Calculated properties

Within r2SCAN meta-GGA, Pd3Pt4Sb in I4/mmm is found to have a stiffness matrix element C11 of 238 GPa, a stiffness matrix element C12 of 198 GPa, a stiffness matrix element C13 of 194 GPa, a stiffness matrix element C33 of 244 GPa, a stiffness matrix element C44 of 69.0 GPa and a stiffness matrix element C66 of 50.8 GPa.
La4Sb2N2Se in C2/m was studied in r²SCAN+rVV10, where its stiffness matrix element C44 equals 42.4 GPa, its stiffness matrix element C55 equals 15.5 GPa, its stiffness matrix element C66 equals 35.2 GPa, its stiffness matrix element C15 equals 13.1 GPa, its stiffness matrix element C25 equals 0.6 GPa and its stiffness matrix element C35 equals 5.7 GPa.
the Pd-Au-Zn compound Pd9Au2Zn in P4/mmm, No. 123 was studied in r2SCAN meta-GGA, where its stiffness matrix element C11 equals 206 GPa, its stiffness matrix element C12 equals 163 GPa, its stiffness matrix element C13 equals 158 GPa, its stiffness matrix element C33 equals 209 GPa, its stiffness matrix element C44 equals 64.9 GPa and its stiffness matrix element C66 equals 67.6 GPa.
Within r²SCAN+rVV10, nickel iridium telluride (Ni3IrTe8) in C2/m, No. 12 is found to have a stiffness matrix element C46 of 7.4 GPa.
Within r2SCAN meta-GGA, the La-Ru compound La3Ru in Pnma, No. 62 is found to have a stiffness matrix element C44 of 10.5 GPa, a stiffness matrix element C55 of 13.7 GPa and a stiffness matrix element C66 of 12.0 GPa.
Sc4TaRu5 in P4/mmm was studied in r2SCAN meta-GGA, where its stiffness matrix element C11 equals 332 GPa, its stiffness matrix element C12 equals 102 GPa, its stiffness matrix element C13 equals 98.3 GPa, its stiffness matrix element C33 equals 296 GPa, its stiffness matrix element C44 equals 59.5 GPa and its stiffness matrix element C66 equals 63.0 GPa.
Within r²SCAN+rVV10, Y5CoSb2 in Pnma is found to have a stiffness matrix element C44 of 55.0 GPa, a stiffness matrix element C55 of 32.9 GPa and a stiffness matrix element C66 of 51.4 GPa.
Within r²SCAN+rVV10, indium niobium telluride (InNb4Te8) in Imm2, No. 44 (remark: elastically unstable) is found to have a stiffness matrix element C44 of -9.6 GPa, a stiffness matrix element C55 of 24.1 GPa and a stiffness matrix element C66 of 27.6 GPa.
IrOF2 in Pca21, No. 29 was studied in r²SCAN+rVV10 (remark: elastically unstable), where its stiffness matrix element C11 equals 215 GPa, its stiffness matrix element C12 equals 26.9 GPa, its stiffness matrix element C13 equals 98.0 GPa, its stiffness matrix element C22 equals 86.4 GPa, its stiffness matrix element C23 equals 25.4 GPa and its stiffness matrix element C33 equals 205 GPa.
Within r²SCAN+rVV10, LaPoCl in P4/nmm is found to have a stiffness matrix element C11 of 88.6 GPa, a stiffness matrix element C12 of 45.9 GPa, a stiffness matrix element C13 of 40.0 GPa, a stiffness matrix element C33 of 96.2 GPa, a stiffness matrix element C44 of 27.7 GPa and a stiffness matrix element C66 of 42.6 GPa.
Cd2Mn3O8 in C2/m was studied in r²SCAN+U, where its stiffness matrix element C46 equals -7.9 GPa.
yttrium rhodium germanide (Y2Rh2Ge) in C2/c, No. 15 was studied in r2SCAN meta-GGA, where its stiffness matrix element C46 equals 10.5 GPa.
Within r²SCAN+rVV10, cotunnite (lead dichloride) in Pnma, No. 62 is found to have a stiffness matrix element C11 of 48.2 GPa, a stiffness matrix element C12 of 28.5 GPa, a stiffness matrix element C13 of 18.9 GPa, a stiffness matrix element C22 of 51.4 GPa, a stiffness matrix element C23 of 26.6 GPa and a stiffness matrix element C33 of 53.8 GPa.
Within r2SCAN meta-GGA, CuGe2SiAs4 in Fmm2, No. 42 is found to have a stiffness matrix element C11 of 98.5 GPa, a stiffness matrix element C12 of 56.1 GPa, a stiffness matrix element C13 of 33.9 GPa, a stiffness matrix element C22 of 102 GPa, a stiffness matrix element C23 of 75.2 GPa and a stiffness matrix element C33 of 73.5 GPa.
Within r2SCAN meta-GGA, the Hf-Cu-Sn compound Hf2Cu2Sn in Cmmm, No. 65 is found to have a stiffness matrix element C11 of 220 GPa, a stiffness matrix element C12 of 81.8 GPa, a stiffness matrix element C13 of 112 GPa, a stiffness matrix element C22 of 237 GPa, a stiffness matrix element C23 of 101 GPa and a stiffness matrix element C33 of 138 GPa.
palladium germanide (Pd3Ge) in Pm-3m, No. 221 was studied in r2SCAN meta-GGA, where its stiffness matrix element C11 equals 227 GPa, its stiffness matrix element C12 equals 153 GPa and its stiffness matrix element C44 equals 72.5 GPa.
Within r2SCAN meta-GGA, BaInF5 in P21/c is found to have a stiffness matrix element C46 of -0.9 GPa.
Within r²SCAN+rVV10, C8H5BrO4 in P-1 is found to have a stiffness matrix element C24 of 7.5 GPa, a stiffness matrix element C25 of 7.6 GPa, a stiffness matrix element C26 of 2.0 GPa, a stiffness matrix element C34 of 13.7 GPa, a stiffness matrix element C35 of 18.5 GPa and a stiffness matrix element C36 of 9.0 GPa.
Within r²SCAN+rVV10, praseodymium ytterbium selenide (PrYbSe3) in Cmcm, No. 63 is found to have a stiffness matrix element C44 of 23.6 GPa, a stiffness matrix element C55 of 28.2 GPa and a stiffness matrix element C66 of 30.7 GPa.
Within r2SCAN meta-GGA, holmium rhenium oxide (Ho3ReO7) in C2221, No. 20 is found to have a stiffness matrix element C11 of 207 GPa, a stiffness matrix element C12 of 91.0 GPa, a stiffness matrix element C13 of 113 GPa, a stiffness matrix element C22 of 318 GPa, a stiffness matrix element C23 of 130 GPa and a stiffness matrix element C33 of 320 GPa.
the W-Pd-Ag compound WPd4Ag in Pmmm, No. 47 was studied in r2SCAN meta-GGA, where its stiffness matrix element C11 equals 341 GPa, its stiffness matrix element C12 equals 161 GPa, its stiffness matrix element C13 equals 99.8 GPa, its stiffness matrix element C22 equals 266 GPa, its stiffness matrix element C23 equals 149 GPa and its stiffness matrix element C33 equals 293 GPa.
Within r2SCAN meta-GGA, Cr5SiB2 in I4/mcm, No. 140 is found to have a stiffness matrix element C11 of 395 GPa, a stiffness matrix element C12 of 82.4 GPa, a stiffness matrix element C13 of 48.3 GPa, a stiffness matrix element C33 of 342 GPa, a stiffness matrix element C44 of 165 GPa and a stiffness matrix element C66 of 154 GPa.
the Ba-Sr-Zn compound Ba5SrZn6 in Cmmm, No. 65 was studied in r2SCAN meta-GGA, where its stiffness matrix element C11 equals 46.6 GPa, its stiffness matrix element C12 equals 9.9 GPa, its stiffness matrix element C13 equals 14.3 GPa, its stiffness matrix element C22 equals 46.3 GPa, its stiffness matrix element C23 equals 14.5 GPa and its stiffness matrix element C33 equals 41.1 GPa.
Within r2SCAN meta-GGA, ytterbium gold indium germanide (Yb3AuIn3Ge2) in P-62m, No. 189 is found to have a stiffness matrix element C11 of 110 GPa, a stiffness matrix element C12 of 47.5 GPa, a stiffness matrix element C13 of 38.1 GPa, a stiffness matrix element C33 of 128 GPa and a stiffness matrix element C44 of 47.4 GPa.